{"compound": "YCu4Zn2", "space_group": "I4/mmm", "system": "(100) surface, 6.4 Å film", "method": "vdW-DF-cx", "remark": "doubtful: it includes the strain energy of another functional's geometry", "surface energy σ [J m-2]": 2.02}